| Crystal | Space group | Functional | Volumetric mass density [g/cm^3] | Average distance from each atom to its closest neighbor [Å] | Cell length a [Å] | Unit cell dimension b [Å] | Lattice parameter c [Å] | Interaxial angle β in the conventional cell [deg] |
|---|---|---|---|---|---|---|---|---|
| Sc10Sb5As3Se2 | Pm | DFT (r2SCAN) | 5.209 | 2.768 | 8.973 | 5.704 | 8.977 | 90.34 |